Simulation summary

Task: estimate the MACE-MPA-0 (machine-learned potential) result for AlV₃O₆ in #146 (remark: not the ground state).
Answer: shear modulus (Hill average) 66.33 GPa, Young's modulus (Hill average) 178.6 GPa, elastic constant C11 312.4 GPa, elastic constant C12 176.2 GPa, elastic constant C13 136.2 GPa and elastic constant C33 242.9 GPa

Task: estimate the Stillinger-Weber (force field) result for Hg₃Zn₂Se₅ in #160.
Answer: shear modulus (Hill average) 21.93 GPa, Young's modulus (Hill average) 58.39 GPa, elastic constant C11 96.25 GPa, elastic constant C12 45.42 GPa, elastic constant C13 38.30 GPa and elastic constant C33 85.42 GPa

Task: estimate the PET-OMAD-S (machine-learned potential) result for NiPt₃Si₈ in #221.
Answer: shear modulus (Hill average) 25.53 GPa, Young's modulus (Hill average) 72.51 GPa, highest zone-centre vibration of the computed cell 386.8 cm⁻¹, energy of mixing from NiSi2 and PtSi2 in the Fm-3m structure 11.29 meV/atom, Poisson's ratio (Hill average) 0.420 and longitudinal speed of sound in a polycrystal 4.838 km/s

Task: estimate the PET-OMat-S (machine-learned potential) result for Cs₂RbWO₃F₃ in #146.
Answer: shear modulus (Hill average) 14.64 GPa, Young's modulus (Hill average) 37.77 GPa, elastic constant C11 48.76 GPa, elastic constant C12 20.03 GPa, elastic constant C13 22.06 GPa and elastic constant C33 43.72 GPa

Task: estimate the PET-OMAD-S (machine-learned potential) result for Y₃AuZn₂ in #164.
Answer: shear modulus (Hill average) 31.87 GPa, Young's modulus (Hill average) 83.11 GPa, elastic constant C11 118.8 GPa, elastic constant C12 50.90 GPa, elastic constant C13 42.83 GPa and elastic constant C33 125.6 GPa

Task: estimate the PET-OMAD-S (machine-learned potential) result for Hg5Se3Te2 in R3m.
Answer: shear modulus (Hill average) 12.10 GPa, Young's modulus (Hill average) 33.34 GPa, elastic constant C11 66.86 GPa, elastic constant C12 36.59 GPa, elastic constant C13 31.90 GPa and elastic constant C33 73.58 GPa

Q: What does PET-MAD-S 1.6 (machine-learned potential) give for SrLaNS in #160?
A: The shear modulus (Hill average) is 45.98 GPa, the Young's modulus (Hill average) is 114.2 GPa, the elastic constant C11 is 131.2 GPa, the elastic constant C12 is 51.10 GPa, the elastic constant C13 is 40.99 GPa and the elastic constant C33 is 134.0 GPa.

Q: What does PBEsol give for Al4TiSnO10 in Amm2?
A: The shear modulus (Hill average) is 89.72 GPa, the Young's modulus (Hill average) is 231.7 GPa, the Poisson's ratio (Hill average) is 0.291, the longitudinal speed of sound in a polycrystal is 8.459 km/s and the transverse speed of sound in a polycrystal is 4.590 km/s.